First-principles data

At the r²SCAN+rVV10 level, a freestanding HfO2 membrane with (100) faces and 4 cation layers, derived from the tetragonal P42/nmc polymorph (indexed with a = 3.6 Å, b = 3.6 Å, c = 5.2 Å, no adsorbates) (remark: not checked against measurements; the film left that phase as it relaxed, and what it became depends on the search) shows an effective co-ordination number of cation layer 1, counting inwards from each face and averaging the two of 5.6 and an effective co-ordination number of cation layer 2, counting inwards from each face and averaging the two of 6.5.

At the LAK with a full core hole on r²SCAN geometries level, an O atom (neighbours Ga at 1.93 Å (which has 5 O), Zn at 2.15 Å (4 O), In at 2.23 Å (6 O), In at 2.23 Å (4 O); 2.47 Å from the defect) at an O vacancy (charge +2; the missing O was bonded to 1 In, 1 Ga and 1 Zn; nearest metals Ga at 2.1 Å, Zn at 2.1 Å, In at 2.5 Å, Ga at 3.0 Å and Zn at 3.4 Å) in InGaZnO4 in the amorphous phase (1 eV broadening, energies calibrated against the measured ZnO peak) (remark: not checked against measurements; a learned potential made the glass) shows an O K-edge XAS peak cross-section (1st of 4 peaks) of 1.07 Mb, an O K-edge XAS intensity at the top of peak 2 of 4 (as a cross section) of 0.99 Mb, an O K-edge absorption cross section at the 3rd of 4 peaks of 0.54 Mb and an O K-edge absorption cross section at the 4th of 4 peaks of 0.47 Mb.

At the HSE06 on r²SCAN+rVV10 geometries level, polar orthorhombic (Pca21) ZrO2 with Al on 3.12% of the cation sites, Ga on 3.12% of the cation sites and compensating vacancies on 1.56% of the O sites (stress-free, one quasi-random Zr30AlGaO63 cell, lowest unconstrained path found for polarization reversal in 32 formula units) (remark: not checked against measurements) shows a polarisation switching barrier of 22.8 meV per formula unit.

At the harmonic transition-state theory on optB88-vdW//rev-vdW-DF2 level, the CH2(a) → CH(a) + H(a) step on the C49-TiSi2(021) slab terminated by Si (bulk cell with a < c < b) (remark: the same calculation in rev-vdW-DF2 missed its lab check on barriers) shows a log10 k_fwd (s⁻¹) at 200 °C of 5.4, a log10 k_fwd (s⁻¹) at 300 °C of 6.7, a log10 k_fwd (s⁻¹) at 400 °C of 7.7 and a lg(k_rev/s⁻¹) at 300 °C, site-normalised, unit coverages of 3.4.

At the PBEsol level, the Si_Ti substitutional defect in the Ti3AlC(001)/m-HfO2(001)/Ti3AlC(001) heterostructure (electrode surface layer at interface 1, site coordination 4 Al + 1 C + 1 O, 7.5×10¹³/cm²) (remark: one site in one model; includes another atom's leaving its site) shows a net atomic charge of Si from Bader analysis of -0.45 e.

According to harmonic transition-state theory on optB88-vdW//rev-vdW-DF2, the conversion of H2O* + O* into 2 OH* on the Ru(10-11) slab (remark: the same calculation in rev-vdW-DF2 missed its lab check on barriers) has a 200 °C forward rate constant per site at unit coverages, log10(k/s⁻¹) of 8.3, a 300 °C forward rate constant per site at unit coverages, log10(k/s⁻¹) of 8.8, a 400 °C forward rate constant per site at unit coverages, log10(k/s⁻¹) of 9.2 and a lg(k_rev/s⁻¹) at 300 °C, site-normalised, unit coverages of 7.9.

At the LAK on r²SCAN geometries level, an O atom (neighbours Ga at 1.84 Å (which has 3 O), Ga at 1.93 Å (5 O), Zn at 2.09 Å (4 O); 3.57 Å from the defect) at an O vacancy (charge +1; the missing O was bonded to 2 Ga and 2 Zn; nearest metals Ga at 2.2 Å, Ga at 2.3 Å, Zn at 2.4 Å, Zn at 2.6 Å and Ga at 3.5 Å) in amorphous Ga-Zn oxide (Ga:Zn = 2:1) (remark: not checked against measurements; a learned potential made the glass; this form is never the stable one in HSE06) shows a ¹⁷O a_iso of -58.1 MHz, a ¹⁷O hyperfine coupling A_xx (smallest-magnitude principal value) of -38.3 MHz, a principal ¹⁷O HFCC (middle in magnitude) of -38.8 MHz and a ¹⁷O hyperfine principal value (largest in magnitude) of -97.2 MHz.

According to rev-vdW-DF2//r²SCAN+rVV10, the reaction HfCp2Cl2 → Hf(C5H5)2Cl* + Cl* (HfCp2Cl2 = dichlorobis(cyclopentadienyl)hafnium) at a full inhibitor layer of acetic acid (bound by AcOH → C2H3O2* + ½ H2; 6.7 per nm²), less one molecule per cell, on clean copper (111) surface (simulation cell cross-section 1.48 nm²) (remark: not checked against measurements; a product has no bond to the surface, and might desorb; the inhibitors move aside, over an unknown barrier) has an adsorbed-product state energy with respect to the isolated reactants of 0.92 eV.

At the r²SCAN ΔSCF level, the Mg-vacancy pair (MgSi–VO) in low quartz (SiO2) (charge -2, atom: O with 1 Si at 1.55 Å and 1 Mg at 1.90 Å, 1.9 Å from the defect) (remark: such values missed their lab check) shows a change in oxygen 1s binding energy from its perfect-crystal value of -4.36 eV, an initial-state contribution to the O 1s core-level shift relative to the perfect crystal of -4.02 eV and a final-state term of the O 1s CLS (referenced to the defect-free bulk) of -0.34 eV.

At the PBEsol Born charges level, the cell's unreacted Si-H bonds (14, held in place) around the step H* + H* → H2(g) (with one atom from each of two neighbouring top atoms that aren't dimerised (SiH-H and GeH-H); each site atom also has an outer H) on Si(001)-(2×1):H surface (supercell cross-section 2.4 nm²) (remark: not checked against measurements; the product may have lower forms; rough, from few k-points) shows a total IR absorption intensity of these bonds' stretches in the step's product state (E-field along the surface normal) of 187 km/mol.

At the r²SCAN+rVV10 level, HBr-adsorbed MgO(100) (surface density 2.8 HBr nm⁻², no preadsorbed species) (1.41 nm^2 surface supercell) (remark: a rebuilt layer, which a real surface needn't reach) shows an E_HOMO of the slab's top half (vs. vacuum level) of -6.80 eV and a lowest unoccupied eigenvalue of the upper half of the slab, aligned to the vacuum level of -2.42 eV.

According to LAK on r²SCAN geometries, an O atom (bonded to 2 Ga and 1 Zn at 1.85 to 2.06 Å) in amorphous phase of In-Ga-Zn-O with 1:1:2 cation stoichiometry (quenched sample no. 3, free of defects) (remark: such values missed their lab check; a learned potential made the glass) has a ¹⁷O NMR quadrupolar coupling parameter C_Q of 1.59 MHz.

At the RPBE//rev-vdW-DF2 level, MoCl5(ads) → MoCl4(ads) + Cl(ads) on Si-terminated tetragonal MoSi2(112) (remark: the top lies below the separated reactants or products) shows a forward barrier E_a,fwd, referenced to the adsorbed reactant of -0.14 eV and an apparent activation energy relative to the gas-phase reactant of -2.05 eV.

At the ωB97M-V/SMD//B3LYP-D4 with no outer waters level, aqueous [MoCl(OH)4(H2O)]⁻ (distorted octahedral, triplet) shows a net atomic charge of molybdenum from intrinsic atomic orbitals of 1.60 e, a partial charge of the coordinated chlorine atom in the intrinsic atomic orbital basis of -0.67 e, a mean IAO fragment charge per hydroxido ligand of -0.51 e, an IAO charge on the water ligand of 0.12 e, an IAO partial charge of the most positively charged hydrogen atom of 0.427 e and a Mo atomic spin density of 1.86.

According to scalar-relativistic r²SCAN, a two-atom system of uncharged Zr and I in free space (lowest state identified, spin-unrestricted SCF) has a ⟨S²⟩ at 0.8 Å of 0.75, a ⟨S²⟩ at 0.9 Å of 0.75, a ⟨S²⟩ at 1 Å of 0.75, a ⟨S²⟩ at 1.1 Å of 0.75, a ⟨S²⟩ at 1.2 Å of 0.75 and a ⟨S²⟩ at 1.3 Å of 0.86.

At the r²SCAN-D4//ωB97X-D3(BJ) level, the gas-phase dissociative electron attachment e⁻ + BMe(OiPr) → BMe + OiPr⁻ (remark: not checked against measurements) shows an E_th (thermochemical, 0 K) of 3.29 eV.